We ran HSE06 on r2SCAN geometries on a Zn atom (bonded to 4 O; to 5 O without the defect; 2.37 Å from the defect) at an O vacancy holding one H (charge +1; as H on metal; the missing O was bonded to 2 Ga and 1 Zn; nearest metals Ga at 1.6 Å, Zn at 2.4 Å, Ga at 2.4 Å, Ga at 3.1 Å and Ga at 3.1 Å) in a-Ga-Zn-O (cation ratio Ga:Zn = 2:1) (remark: such values missed their lab check; a learned potential made the glass) and found that its ⁶⁷Zn NMR quadrupolar coupling parameter C_Q is 19.6 MHz.

We ran r2SCAN+rVV10 on a shorted capacitor of polar (Pca21) ZrO2 (001) between Ti-ended TiN(111) electrodes (8 cation planes thick, rock-salt TiN strained to fit the film, abrupt single-domain model, polarization counted from cubic fluorite, with 1 O added for each outermost cation at its top interface, polarized away from the top interface, at the interface that the polarization points away from) (remark: not checked against measurements) and found that its distance between the film's outermost cation plane and the first electrode plane is 2.90 angstrom, its buckling of the first electrode layer is 0.21 angstrom, its QTAIM charge per unit area on the closer half of the electrode is 11.44 e/nm², its mean Bader charge on the outermost oxygen atoms of the film is -1.31 e and its maximum vertical offset Δz of the film's O from its outermost cations (positive toward the electrode) is 1.84 angstrom.

When an O atom (bonded to 3 In; 3.85 Å from the defect) at interstitial H (charge -1; as H on metal; nearest metals Ga at 1.7 Å, In at 1.8 Å, Ga at 2.7 Å, In at 3.1 Å and Ga at 3.3 Å) in amorphous In-Ga oxide (In:Ga = 1:1) is calculated with DFT (r2SCAN) (remark: such values missed their lab check; a learned potential made the glass; usually not the lowest form at this charge; includes a lasting rearrangement of the glass), the NQCC C_Q for ¹⁷O is 5.37 MHz and the asymmetry ηQ of the quadrupole coupling tensor is 0.28.

When an O atom (bonded to 4 In at 2.16 to 2.40 Å) in amorphous In-Zn oxide (In:Zn = 5:1) (defect-free, quenched sample 5) is calculated with LAK on r2SCAN geometries (remark: such values missed their lab check; a learned potential made the glass), the NQCC C_Q for ¹⁷O is 2.64 MHz.

When Si on N's site next to Ti on Si's site in β-Si3N4 in P63/m (charge 0, spin 1/2, on the N site with 3 Si at a mean 1.73 Å, about Cs symmetry, nucleus: Si with 4 N at 1.72 to 1.73 Å, 3.53 Å from the atom with the most spin, mean of 2 alike) is calculated with r2SCAN on HSE06 geometries (remark: the isotropic part lacks core polarization), the isotropic ²⁹Si hyperfine parameter A_iso is -17.0 MHz and the anisotropic part b of the silicon-29 hyperfine interaction (where A∥ = a + 2b) is -0.72 MHz.

We ran DD-PBE0 on HSE06 geometries on a Fe–S defect pair (Fe_Ga–S_N) in hexagonal GaN (charge 0, spin 2, about Cs symmetry, nucleus: Ga with 4 N at 1.91 to 1.97 Å, 3.15 Å from the atom with the most spin, mean of 2 alike) (remark: the isotropic part lacks core polarization) and found that its isotropic hf interaction constant a of ⁶⁹Ga is 15.8 MHz and its ⁶⁹Ga anisotropic hyperfine parameter b (A∥ = a + 2b) is 0.94 MHz.

We ran hybrid DFT (HSE06) on O interstitial near the amorphous HfO₂/amorphous InGa₃Zn₂O₈ interface (0.2 Å into the amorphous InGa3Zn2O8 from interface 1, bonded to 1 Hf + 1 O + 1 Zn at charge 0, bonded to 1 Hf + 1 In + 1 Zn at charge -2) (remark: one site in one model) and found that its net spin moment, q = 0 is 0.00 μ_B, its shortest interatomic distance from the O atom to a bonded neighbor, O, charge state 0 is 1.460 angstrom and its IAO-based partial atomic charge on O at total charge 0 is -0.47 e.

We ran LAK on r2SCAN geometries on an H atom (of a hydroxyl; nearest O at 0.982 and 1.91 Å; its O has Ga at 1.93 Å (which has 5 O), Ga at 2.11 Å (6 O), In at 2.62 Å (6 O)) at interstitial H (charge +1; as a hydroxyl; nearest metals Ga at 2.4 Å, In at 2.6 Å, Ga at 2.6 Å, In at 2.9 Å and In at 2.9 Å) in a-InGaZnO (In:Ga:Zn = 3:1:1) (remark: such values missed their lab check, which had only other elements; a learned potential made the glass) and found that its C_Q(²H) is 0.241 MHz and its asymmetry ηQ of the quadrupole coupling tensor is 0.04.

We ran r2SCAN with a full core hole on an O atom (neighbours In at 2.06 Å (which has 5 O), In at 2.07 Å (6 O), In at 2.14 Å (6 O)) in a-InGaZnO (In:Ga:Zn = 3:2:1) (defect-free, quenched sample 5, 1 eV broadening, energy scale calibrated to ZnO's measured peak) (remark: not checked against measurements; a learned potential made the glass) and found that its O K-edge absorption cross section at the 1st of 2 peaks is 1.09 Mb and its oxygen K-edge photoabsorption cross section at peak 2 of 2 is 0.80 Mb.

When an As dangling bond (backed by one As, one Ga and one In) with added NH₂ near the interface of Al₂O₃ on As-terminated In₀.₅Ga₀.₅As(001) (1.3 Å into the In0.5Ga0.5As from interface 2, the lower As-terminated (001) face of In0.5Ga0.5As against Al2O3) is calculated with hybrid DFT (HSE06) (remark: one site in one model; the passivant also bonds to other atoms; the defect moves or rebonds away from this site; its depth differs with its charge), the net spin moment, q = -1 is 1 μ_B and the Hirshfeld spin on the main spin-bearing atom, As, q = -1 is 0.53 μ_B.

When an N atom (in C2H6N; bonded to 2 C, and to 2 Rh of the surface) of the adsorbed product of the step SiMe3* → SiMe2* + Me* (earlier: SiMe3(NMe2) dissociates at its bond to NMe2) on adsorbate-free Rh (111) facet (coverage 1.01 per nm²) is calculated with RPBE ΔSCF on r2SCAN+rVV10 geometries (remark: not checked against measurements; the product may have lower forms), the core-level N 1s binding-energy shift (relative to N bonded to 2 C and Si in gaseous SiMe3(NMe2), after adding the adsorbate-free surface's work function) is -0.27 eV.

When the reaction Si-O + NH3 → Si-NH2 + H-O of one molecule with one Si-O bond in BSG oxide with a 4:15 B-to-Si atomic ratio (simulation cell Si₃₀B₈O₇₂) (at one 1.61 Å bond picked as typical, with the attacked Si bonded to 4 O, and the leaving O to 2 Si at an angle of 148° to the bond) is calculated with transition-state theory on r2SCAN+rVV10 (remark: not checked against measurements; the glass is a bond-switching model; no tunnelling or back reaction), the common logarithm of the preexponential factor A in s⁻¹ (T = 900 °C, zero-point contribution included) is 9.2.

When diffusion of the pair of substitutional Cu and a vacancy on Ni sites along the (011) twin boundary in MnP-type NiSi is calculated with DFT-PBEsol (remark: not checked against measurements), the energy barrier to migration along [100] is 2.41 eV, the energy barrier to migration along [011̄] is 2.41 eV, the excess migration barrier over bulk for the easiest direction is -0.12 eV and the migration barrier in the easiest direction minus the bulk's, plus the segregation energy is -0.61 eV.

We ran LAK on r2SCAN geometries on an O atom (bonded to 1 In and 2 Ga at 1.81 to 2.11 Å) in a-In-Ga-O (cation ratio In:Ga = 1:5) (defect-free, quenched sample 3) (remark: such values missed their lab check; a learned potential made the glass) and found that its NQCC C_Q for ¹⁷O is 4.71 MHz.

When V_O–N complex near the a-Al₂O₃/a-InGaZnO₄ interface (0.2 Å into the amorphous InGaZnO4 from interface 1) is calculated with HISS (remark: one site in one model; the defect moves or rebonds away from this site; includes a wider rearrangement of the stack; its depth differs with its charge; the same calculation in HSE06 missed its lab check), the Fermi level above the amorphous InGaZnO₄ VBM at which charge states +5 and +4 have equal formation energy is 2.15 eV.

When the etch step (*Ge)2(*GeH)GeCl + HF(g) → (*Ge)2GeClF + *GeH2 (HF breaking the Ge-Ge dimer bond) on (100) germanium with a 2×1 dimer reconstruction and every dimer atom singly H-terminated (1.28 nm² cell) is calculated with HSE06-D3(BJ)//r2SCAN+rVV10 (remark: not checked against measurements), the energy change on adsorption of the intact reactant (negative if bound) is -0.32 eV and the energy change on forming the product from the separated reactants is -0.30 eV.

When Au on Si's site next to Sn on Si's site in diamond cubic Si in Fd-3m (charge 0, spin 1/2, about Cs symmetry, nucleus: Au with 3 Si at 2.36 to 2.40 Å and 1 Sn at 2.67 Å, part of the defect, 2.4 Å from the atom with the most spin) is calculated with r2SCAN on HSE06 geometries, the net spin within the atom's Voronoi cell is 0.163 electrons.

We ran r2SCAN-D4//ωB97X-D3(BJ) on the gas-phase ligand exchange AlH(CH3)2 + Si(CH3)3(N(CH3)2) → AlH(N(CH3)2)(CH3) + Si(CH3)4 (remark: not checked against measurements) and found that its 298 K activation enthalpy for the singlet channel measured from the separated-reactant asymptote is 50.3 kJ/mol.

We ran PBEsol ΔSCF on r2SCAN+rVV10 geometries on a C atom (in C11H20O2; bonded to 4 C; one of 2 alike) of reacted 2,2,6,6-tetramethyl-3,5-heptanedione (enol) (turned into C12H23O2 (with CH3 from the slab, on Si)) on a-SiO₂ carrying 2.1 trimethylsilyloxy groups and 2.1 OH per square nanometre (coverage 0.69 per nm²) (remark: its lab check passed, but had no case like this; one small patch, and a learned potential made the glass; the surface is metastable, as it has a lower form; other products may be lower) and found that its C 1s BE (vs. E_vac of the adsorbate-free surface, one-point calibration to experiment) is 289.64 eV.

When an O atom (bonded to 2 In and 2 Zn; to 1 In and 2 Zn without the defect; 2.98 Å from the defect) at an O vacancy (charge +2; the missing O was bonded to 1 In and 3 Zn; nearest metals Zn at 1.9 Å, Zn at 2.4 Å, Zn at 2.4 Å, In at 2.6 Å and Zn at 3.1 Å) in amorphous In-Ga-Zn oxide (In:Ga:Zn = 2:1:2) is calculated with DFT (r2SCAN) (remark: not checked against measurements; a learned potential made the glass; without the cell's charged background, about 0.2 eV higher per unit of positive charge; with the core hole its sign may differ), the initial-state O 1s core-level shift (CLS) from the mean O binding energy in the defect-free film is -0.12 eV and the O 1s binding energy shift in the initial-state approximation, relative to the same atom without the defect is 0.36 eV.

We ran DD-PBE0 on HSE06 geometries on Sc incorporated on the Zr sublattice in monoclinic ZrO₂ (charge 0, spin 1/2, about C1 symmetry) (remark: a lower, rearranged state exists) and found that its total net spin on oxygen atoms is 1.04 electrons, its total net spin on scandium atoms is -0.01 electrons and its total net spin on zirconium atoms is -0.03 electrons.

When the reaction Ir(EtCp)(chd)* + H* → Ir(chd)* + EtCpH* on Ir(211) (EtCpH: 1-ethylcyclopentadiene, chd: 1,3-cyclohexadiene) is calculated with harmonic transition-state theory on optB88-vdW//rev-vdW-DF2 (remark: the same calculation in rev-vdW-DF2 missed its lab check on barriers; an adsorbate's ring lies on the surface, and has nearly left its metal; close to its periodic image, so may depend on the cell's size; a lower path, on which other bonds change too, may exist; a much lower path may exist; only an estimate, as no saddle converged), the log₁₀(k1/s⁻¹), forward step, per site with θ = 1 for each adsorbed reactant, T = 200 °C is -9.3, the log₁₀(k1/s⁻¹), forward step, per site with θ = 1 for each adsorbed reactant, T = 300 °C is -5.3 and the log₁₀(k1/s⁻¹), forward step, per site with θ = 1 for each adsorbed reactant, T = 400 °C is -2.4.

We ran r2SCAN + harmonic transition-state theory on vacant O site near the boundary between non-crystalline Al₂O₃ and non-crystalline SiO₂ (2.6 Å into the amorphous Al2O3 from interface 1, total charge +2, reaction: H in the O vacancy + H on a nearby anion → the vacancy + H2) (remark: one path at one site in one model; the H2 is bound to the site; only H's modes are counted, with one too many at the saddle; no tunnelling; not checked against measurements) and found that its H/D KIE for the forward step at 125 °C is 1.5 and its H/D KIE for the forward step at 400 °C is 1.2.

We ran hybrid DFT (HSE06) on S added to a Si dangling bond backed by two C and one N, near the interface between nitrided SiO₂ and the (112̄0) face of 4H-SiC (0.7 Å into the 4H-SiC from interface 2) (remark: one site in one model) and found that its net spin moment, q = -1 is 0.00 μ_B, its S–Si bond length, the shortest bond of the S atom, in charge state -1 is 1.984 angstrom and its IAO-based partial atomic charge on S at total charge -1 is -0.67 e.

We ran r2SCAN with half a core hole on an O atom (neighbours Zn at 2.00 Å (which has 4 O), In at 2.14 Å (5 O), In at 2.15 Å (5 O), In at 2.36 Å (6 O)) in amorphous In-Ga-Zn oxide (In:Ga:Zn = 4:1:1) (defect-free, quenched sample 6, 1 eV broadening, energy scale calibrated to ZnO's measured peak) (remark: not checked against measurements; a learned potential made the glass) and found that its O K-edge absorption cross section at the 1st of 2 peaks is 1.27 Mb and its oxygen K-edge photoabsorption cross section at peak 2 of 2 is 0.95 Mb.

We ran r2SCAN+rVV10 on the reaction Nb-O + NH3 → Nb-NH2 + H-O of one molecule with one Nb-O bond in glassy Nb₂O₅ (at one 2 Å bond picked as typical, with the attacked Nb bonded to 6 O, and the leaving O to 2 Nb at an angle of 148° to the bond, in the product) (remark: a learned potential made the glass; other bonds change too; the attacked bond doesn't fully break) and found that its atoms-in-molecules (AIM) charge on the Nb undergoing attack is 2.84 e, its q_Bader(leaving O) is -1.25 e, its Bader charge on the N atom of the molecule is -1.37 e and its Bader charge q(H) of the transferred atom is 0.65 e.

We ran DFT (r2SCAN) on an O atom (bonded to 3 Zn; to 4 Zn without the defect; 3.74 Å from the defect) at interstitial H (charge -1; as a hydroxyl; nearest metals Zn at 2.3 Å, Zn at 2.3 Å, Ga at 2.4 Å, Zn at 2.4 Å and Zn at 2.6 Å) in amorphous Ga-Zn oxide (Ga:Zn = 1:5) (remark: not checked against measurements; a learned potential made the glass; it may ionize in a larger cell; metals trap two of the electrons, and in HSE06 such forms are almost never as stable as charge +1; without the cell's charged background, about 0.2 eV higher per unit of positive charge; with the core hole its sign may differ) and found that its initial-state O 1s core-level shift (CLS) from the mean O binding energy in the defect-free film is -0.72 eV and its O 1s binding energy shift in the initial-state approximation, relative to the same atom without the defect is -0.20 eV.

When tetragonal (P42/nmc) HfO₂:K with K at a cation-site fraction of 6.25% and compensating V_O at an O-site fraction of 4.69% (stress-free, one quasi-random Hf30K2O61 cell) is calculated with DFT-PBEsol (remark: not checked against measurements; the tetragonal cell is distorted, and is tetragonal only on average), the min(apc, bpc, cpc) is 5.093 angstrom, the intermediate pseudocubic lattice constant is 5.098 angstrom and the longest pseudocubic lattice constant is 5.138 angstrom.

We ran transition-state theory on rev-vdW-DF2//r2SCAN+rVV10 on the ligand transfer F* + BCl3 → Cl* + BFCl2, which hands Cl to a top Mg atom (originally bonded to 5 F; already with 1 Cl in place of as many F) on MgF2(110) (1.58 nm² cell) (remark: r2SCAN+rVV10 missed its lab check on barriers; a lower path may exist; the products lie above the transition state) and found that its log10 r (r in s⁻¹ per free site) from the gas phase at 1 Torr, 150 °C is -2.0, its log10 r (r in s⁻¹ per free site) from the gas phase at 1 Torr, 250 °C is -1.4, its log10 r (r in s⁻¹ per free site) from the gas phase at 1 Torr, 350 °C is -0.9, its log10(k/s⁻¹) from the adsorbed state at 150 °C is 1.6, its log10(k/s⁻¹) from the adsorbed state at 250 °C is 3.8 and its log10(k/s⁻¹) from the adsorbed state at 350 °C is 5.3.

When antipolar orthorhombic (Pbca) Hf0.5Zr0.5O2 with Mg on 6.25% of the cation sites and Ta on 12.5% of the cation sites (stress-free, one quasi-random Hf13Zr13Ta4Mg2O64 cell) is calculated with r2SCAN+rVV10, the Ta effective coordination number is 6.6, the average length of bonds to Ta is 2.044 angstrom, the Hf effective coordination number is 6.8, the average length of bonds to Hf is 2.131 angstrom, the Zr effective coordination number is 6.7 and the average length of bonds to Zr is 2.141 angstrom.

When an O atom (neighbours In at 2.07 Å (which has 5 O), In at 2.13 Å (6 O), In at 2.14 Å (6 O), In at 2.30 Å (6 O)) in a-InGaZnO (In:Ga:Zn = 2:3:1) (defect-free, quenched sample 4, 1 eV broadening, energy scale calibrated to ZnO's measured peak) is calculated with r2SCAN with a full core hole (remark: such values missed their lab check; a learned potential made the glass), the O K-edge onset energy (σ = 0.25 Mb) is 531.89 eV, the absorption-weighted mean photon energy ⟨E⟩ at the O K edge from 528 to 548 eV is 538.46 eV, the energy of the 1st of 4 peaks in the oxygen K-edge X-ray absorption spectrum is 533.4 eV, the E_peak (O K-edge XAS, 2nd of 4 peaks) is 538.5 eV, the energy of the 3rd of 4 absorption maxima at the oxygen K edge is 540.2 eV and the 4th peak energy in O K-XANES (of 4 peaks) is 543.2 eV.

When an O atom (bonded to 3 In and 1 Ga at 1.99 to 2.23 Å) in amorphous InGaZnO4 (cooled at 3 K/ps) (defect-free, quenched sample 6) is calculated with LAK on r2SCAN geometries (remark: such values missed their lab check; a learned potential made the glass), the NQCC C_Q for ¹⁷O is 2.51 MHz.